First-principles data

Compound & Space group & System & Theory & Remark & Isotropic ²⁷Al hyperfine coupling a [MHz] & Axial ²⁷Al hyperfine coupling b (A∥ = a + 2b) [MHz] \\
\hline
2H-AlN & - & W_Al center, charge -1, spin 2, about Cs symmetry, nucleus: Al with 4 N at 1.83 to 1.90 Å, 3.32 Å from the atom with the most spin, mean of 2 alike & r²SCAN on HSE06 geometries & sensitive to the k-mesh; the isotropic part lacks core polarization & 10.1 & 0.53 \\
alpha-Al₂O₃ & R3̄c & Ga_Al–Si_Al pair, charge 0, spin 1/2, about C3 symmetry, nucleus: Al with 6 O at 1.84 to 2.01 Å, 3.31 Å from the atom with the most spin, mean of 3 alike & r²SCAN on HSE06 geometries & this charge is never the stable one; the isotropic part lacks core polarization & 5.83 & 0.54 \\